Computed values

Within r²SCAN, Mn10Ge3Si3 (space group P-62m) is found to have a bulk modulus of 130 GPa.

SrHfAs2 (space group R-3m) was studied in r²SCAN+rVV10, where its formation energy equals -1.34 eV per atom.

half-Heusler SnNiTi was studied in the study of doping limits (r²SCAN+rVV10, against HSE06's band edges), where its n-type doping limit below the conduction-band bottom equals -0.79 eV and its p-type doping limit above the valence-band top equals -0.24 eV.

Within HSE06, Rb2Nb3F9 (space group C2/m) is found to have a calculated least direct gap of 2.24 eV.

BiGa7Si8O28 (space group P1) was studied in r²SCAN, where its density equals 4.58 g/cm³, its energy above competing phases equals 54 meV/atom and its cohesive energy equals 5.66 eV/atom.

Within r²SCAN, a (212)-oriented tetragonal Al₂CuNb surface (space group P4/mmm) is found to have a surface energy of 2.25 J/m².

The N interstitial (Nᵢ) in triclinic Ti₃Sc₄O₁₂ (space group P-1) was studied in the study of a defect in HSE06 (with r²SCAN's lattice and size correction), where its defect's donor level by HSE06, below the conduction-band bottom equals 2.02 eV, its defect's acceptor level by HSE06, above the valence-band top equals 2.55 eV and its defect's deepest level by HSE06, from the nearer band edge equals 2.12 eV.

tetragonal Al₂Ba₂KF₁₁ (space group I4/mmm) was studied in r²SCAN (on a learned potential's structures, which DFT didn't relax again where its forces were small, with any size correction from that potential's own relaxations), where its migration barrier for interstitial He along the easiest path equals 0.5 eV.

tetragonal ordered CdSn₀.₅Ge₀.₅P₂ (space group I-4) was studied in r²SCAN+rVV10, where its shear modulus equals 34 GPa and its Young's modulus equals 89 GPa.

The Mg interstitial (Mgᵢ) in trigonal ordered Ge₀.₅Si₀.₅O₂ (space group P3₁21) was studied in r²SCAN, against HSE06's band edges, where its defect's donor level, below the conduction-band bottom equals 2.70 eV and its defect's deepest level, from the nearer band edge equals 2.70 eV.

a (201)-oriented monoclinic TaTiC surface (space group C2/m) was studied in r²SCAN, where its work function equals 3.66 eV.

Within r²SCAN+rVV10, the (101) surface of L10 PdZn (space group P4/mmm) is found to have a surface energy of 1.64 J/m².

a (001)-oriented monoclinic PbSeO₃ surface (space group P2₁/m) was studied in band alignment (HSE06, as a correction to r²SCAN+rVV10), where its limiting barrier from CdTe by HSE06 equals 0.34 eV, its barrier for holes from CdTe by HSE06 at the most stable face equals 0.34 eV and its barrier for electrons from CdTe by HSE06 at the most stable face equals 2.12 eV.

Within HSE06, triclinic ordered In₀.₅GaAl₀.₅O₃ (space group P-1) is found to have a formation energy of -2.14 eV per atom.

Within r²SCAN, tetragonal GaPtCu₂ (space group P4/mmm) is found to have a bulk modulus of 179 GPa.

Within r²SCAN+U, tetragonal CrNa₂RbO₄ (space group I-42m) is found to have a calculated least direct gap of 0.77 eV.

monoclinic KH₃FPO₄ (space group P2₁/c) was studied in r²SCAN, where its magnetic moment equals 0.00 μB per atom.

Within HSE06, cubic Cu₇NaSb₈F₄₈ (space group Fm-3m) is found to have a calculated band gap of 0.69 eV.

Ti6Ir7Al16 (space group Fm-3m) was studied in r²SCAN, where its formation energy equals -0.84 eV per atom.

The (110) surface of ScNi2Al (space group Fm-3m) (no spin) was studied in r²SCAN, where its work function equals 3.94 eV.

The Mg interstitial (Mgᵢ) in tetragonal InAg₂BSe₄ (space group I-4) was studied in r²SCAN, against HSE06's band edges, where its defect's donor level, below the conduction-band bottom equals 0.60 eV and its defect's deepest level, from the nearer band edge equals 0.60 eV.

Within r²SCAN+rVV10, trigonal ordered In₀.₅Ga₀.₅Se₀.₅S₀.₅ (space group P-3m1) is found to have a bulk modulus of 32 GPa.

Within r²SCAN+rVV10, monoclinic In₂AgSbTe₂ (space group Cm) is found to have a density of 5.80 g/cm³, an energy above competing phases of 26 meV/atom and a cohesive energy of 2.96 eV/atom.

The (111) surface of TiTa3B4 (space group Pmm2) (slab: large) was studied in BEEF-vdW, on RPBE's structures, where its adsorption energy of O by BEEF-vdW equals -2.23 eV.